First-principles data

When germanium and titanium co-doped tetragonal-phase ZrO2 (P42/nmc), at 3.12% and 3.12% of cation sites, respectively (0 GPa, Zr30GeTiO64 quasirandom supercell, single configuration) is calculated with HSE06 on r2SCAN+rVV10 geometries (remark: not checked against measurements), the HOMO energy relative to the polar Pca2_1 phase, anion-aligned is -0.11 eV and the lowest unoccupied level relative to that of the polar Pca21 phase, aligned at the anions is 0.26 eV.
When non-polar orthorhombic (Pbcn) HfO2 with N on 3.12% of the anion sites and F on 3.12% of the anion sites (no applied stress or strain, modeled with a Hf32O60N2F2 cell) is calculated with HSE06 on r2SCAN+rVV10 geometries (remark: not checked against measurements), the HOMO energy relative to the polar Pca2_1 phase, anion-aligned is 0.21 eV and the lowest unoccupied level relative to that of the polar Pca21 phase, aligned at the anions is 0.08 eV.
We ran HSE06 on r2SCAN+rVV10 geometries on antipolar orthorhombic HfO2 (space group Pbca) in which gadolinium and silicon substitute for 12.5% and 6.25% of the cations, respectively, and 3.12% of the oxygen sites are left empty to compensate (0 GPa, Hf26Gd4Si2O62 quasirandom supercell, single configuration) (remark: not checked against measurements; the polar phase is strongly distorted; 4f levels left out) and found that its HOMO energy relative to the polar Pca2_1 phase, anion-aligned is -0.07 eV and its lowest unoccupied level relative to that of the polar Pca21 phase, aligned at the anions is -0.07 eV.
When yttrium and phosphorus co-doped tetragonal-phase Hf0.5Zr0.5O2 (P42/nmc), at 3.12% and 3.12% of cation sites, respectively (0 GPa, Hf15Zr15YPO64 quasirandom supercell, single configuration) is calculated with HSE06 on r2SCAN+rVV10 geometries (remark: not checked against measurements), the HOMO energy relative to the polar Pca2_1 phase, anion-aligned is -0.27 eV and the lowest unoccupied level relative to that of the polar Pca21 phase, aligned at the anions is 0.14 eV.
When ZrO2 in the monoclinic P21/c phase, Al substituting on 6.25% of cation sites and H on 3.12% of anion sites (0 GPa, Zr30Al2O62H2 quasirandom supercell, single configuration) is calculated with HSE06 on r2SCAN+rVV10 geometries (remark: not checked against measurements), the HOMO energy relative to the polar Pca2_1 phase, anion-aligned is 0.32 eV and the lowest unoccupied level relative to that of the polar Pca21 phase, aligned at the anions is -0.04 eV.